First-principles data

As2SSe2 [R-3m, #166], +1.5% equibiaxial strain in (0001) by LAK -> calculated minimum direct energy gap 0.676 eV
LaRhF6 [R-3, #148] by DFT-PBEsol -> static ε_r 6
Ca4Pt [Pm-3m, #221] by HISS -> lowest Γ-point phonon frequency excluding acoustic modes (imaginary reported as negative) 54.61 cm⁻¹
V2AlZn5 [C222, #21] by DFT-r2SCAN (remark: doubtful: the cell and its end members may not have kept one structure) -> mixing enthalpy with respect to I4/mmm VAl3 and I4/mmm VZn3 9.659 meV/atom
CsF2 [I4/mmm, #139] by DFT-r2SCAN (remark: doubtful: the differences between the cells may be largely numerical noise or rounding; without LO-TO splitting) -> highest optical phonon frequency at Γ 320 cm⁻¹
Lu2Mn3NiGa4 [C222, #21] by DFT-PBEsol (remark: not the ground state) -> calculated density 8.889 g/cm³, mean nearest-neighbour (NN) spacing 2.528 angstrom, cell parameter a 5.405 angstrom, lattice parameter b 10.90 angstrom, unit cell dimension c 5.405 angstrom, average of the 5 shortest interatomic distances from the Ga site 2.432 angstrom
HfNb2 [Cmmm, #65] by DFT-PBEsol -> calculated electronic band gap 0.0 eV
Ti5NbN6 [P-3m1, #164] by DFT-r2SCAN -> calculated electronic band gap 0.0 eV